Computed values

Q: What does HSE06 give for a Mg substitutional complexed with a Be substitutional (Mg_C–Be_C) in cubic diamond (C) (charge +1, spin 1/2, about Cs symmetry, nucleus: C with 4 C at 1.53 to 1.55 Å, 2.37 Å from the atom with the most spin, mean of 2 alike)?
A: The ¹³C hyperfine A-tensor eigenvalue closest to zero is 16.8 MHz, the intermediate-magnitude principal value of the ¹³C hyperfine tensor is 17.2 MHz, the ¹³C hyperfine tensor eigenvalue with the largest absolute value is 31.2 MHz and the core contribution to A_iso(¹³C) is -4.71 MHz.

Task: estimate the transition-state theory on ωB97M-V//r2SCAN+rVV10 result for the reaction O-H* + AlMe3 → O-AlMe2* + CH4 (first ligand exchange) on Ge(100)-(2×1), with one OH and one H on each dimer, and every OH on the same side of the row (1.28 nm² cell) (remark: r2SCAN+rVV10 missed its lab check on barriers).
Answer: log rate (base 10, s⁻¹ per free site) with the gas at 1 Torr as the initial state, at 300 °C 4.2, log rate (base 10, s⁻¹ per free site) with the gas at 1 Torr as the initial state, at 400 °C 3.5, log10 of the rate constant in s⁻¹ from the adsorbed state at 100 °C 0.5, log10 of the rate constant in s⁻¹ from the adsorbed state at 200 °C 3.1, log10 of the rate constant in s⁻¹ from the adsorbed state at 300 °C 4.9 and log10 of the rate constant in s⁻¹ from the adsorbed state at 400 °C 6.1

Q: What does r²SCAN give for interstitial H complexed with a Hf-site vacancy (H_i–V_Hf) in hafnon (HfSiO4) (charge state -1) (remark: such values missed their lab check, which had only other elements; the frozen core may make Hf's shifts 10 to 20% too large)?
A: The initial-state Hf 4f BE shift vs. pristine bulk (one atom, 3.3 Å from defect center) is -0.52 eV and the initial-state Hf 4f BE shift vs. pristine bulk (one atom, 3.8 Å from defect center) is -0.55 eV.

Q: What does r2SCAN molecular dynamics give for the recoil ejection of F from the surface of (110)-oriented Si slab with one Si-H bond per top atom, to which 1.6 HF per nm² is then added (kick along the outward normal to the F atom, which has 1 F-Si bond to the surface and is outermost, 1.25 nm² cell at 0 K, one trajectory after a recoil of 5.33 eV, the departing fragment being the kicked atoms with any ligands that hung on them, less any that have broken away) (remark: may be off, as the trajectory didn't conserve energy well)?
A: The fragment rise at 7.59 fs is 0.53 angstrom, the fragment rise at 16.38 fs is 1.03 angstrom, the fragment rise at 31.38 fs is 1.52 angstrom, the fragment rise at 62.88 fs is 2.00 angstrom, the fragment rise at 109.38 fs is 2.53 angstrom and the fragment rise at 158.88 fs is 3.01 angstrom.

Q: What does HSEsol give for Sc on the Hf site complexed with Nb on the Hf site (Sc_Hf–Nb_Hf) in monoclinic HfO2 (lowest formation energy configuration for each q) (remark: not checked against measurements)?
A: The relaxation volume for q = +1, EF at the VBM is -3.5 Å³ and the trace of the relaxation volume tensor for q = +1, EF at the CBM is -1.7 Å³.

Task: estimate the RPBE result for an As dangling bond (backed by two Ga) near the interface of Al2O3 on As-terminated GaAs(001) (0.7 Å into the GaAs from interface 1, the upper As-terminated (001) face of GaAs against Al2O3, total charge 0, reaction: As-H → bare As + H on a nearby anion) (remark: one path at one site in one model; not checked against measurements).
Answer: forward activation energy 1.51 eV, backward barrier 0.28 eV and EFS − EIS 1.23 eV

Q: What does RPBE//r2SCAN+rVV10 give for the removal of one surface atom as Mo(g) on clean Mo(211) surface after uptake of 12.4 S atoms/nm² (0.97 nm² supercell) (remark: not checked against measurements; a rebuilt layer, which a real surface needn't reach; an upper bound; r2SCAN+rVV10's magnetism here may be an artefact)?
A: The minimum removal energy over the sites sampled, any ligands coming from the surface is 5.81 eV.

Task: estimate the r²SCAN result for germanium at the coincidence-lattice interface of copper (111) with the nitrogen-terminated (0001) face of WC-type TaN (substituting at the Cu site of greatest compression, areal density one solute per 0.66 nm², 4:3 cell matching, rotation angle 30°, TaN in-plane strains of -0.6% and -0.6%) (remark: not checked against measurements; an idealized interface, with no sites tried inside the TaN).
Answer: E_seg relative to a substitutional site in bulk Cu (negative if bound) -0.02 eV

Q: What does RPBE give for an adsorbed zinc cluster of 2 atoms on clean TaC(100) (lowest-energy isomer identified, without surface reaction) (remark: the same calculation in r2SCAN+rVV10 missed its lab check)?
A: The energy released per atom when isolated adatoms aggregate into the cluster (positive if exothermic) is 0.18 eV, the single-atom removal energy, referenced to an isolated adatom on the surface is 0.35 eV, the energy per atom above the bulk-metal reference is 0.47 eV and the binding energy per atom relative to free atoms (positive = bound) is 0.27 eV.

Q: What does r2SCAN+rVV10 give for the reaction Hf* + F* + SiCl4(g) → HfCl* + SiFCl3(g) at a top Hf atom (originally bonded to 6 F; already out on the surface, 6.3 Å from its lattice site) on fluorinated m-HfO2(-111) with 18.3 F/nm² (rebuilt surface geometry, in-plane cell area 1.31 nm²) (remark: not checked against measurements; the surface has many rebuilt forms, and lower ones may exist; the surface is metastable, as it has a lower form)?
A: The reaction energy of the ligand's uptake is -0.32 eV.

Task: estimate the PBEsol ΔSCF on r2SCAN+rVV10 geometries result for an S atom (in SH; bonded to H, and to 2 La of the surface; accepting an H bond from O) of the adsorbed product of the step OH* + H2S → SH* + H2O on hydroxylated (0001) surface of hexagonal La2O3 with 10.0 OH groups per nm² (surface concentration Γ = 0.83 nm⁻²) (remark: not checked against measurements; one of several forms of this termination; the surface is metastable, as it has a lower form; the product may have lower forms; a little less sure, as it converged slowly).
Answer: S 2p3/2 CLS relative to S coordinated to 2 H in an isolated H2S molecule -4.80 eV

Q: What does r2SCAN with a full core hole give for an O atom (neighbours Zn at 1.86 Å (which has 3 O), Ga at 1.87 Å (4 O), Ga at 1.97 Å (4 O); 2.21 Å from the defect) at an O vacancy (charge +2; the missing O was bonded to 1 Ga and 3 Zn; nearest metals Ga at 2.1 Å, Zn at 2.2 Å, Zn at 2.4 Å, Zn at 3.1 Å and Zn at 3.1 Å) in amorphous Ga-Zn oxide (Ga:Zn = 1:2) (remark: such values missed their lab check; a learned potential made the glass)?
A: The oxygen K-edge absorption threshold shift ΔE relative to the same atom in the absence of the defect is -0.26 eV and the O K-edge XAS spectral centroid relative to that of the same atom in the absence of the defect is -0.22 eV.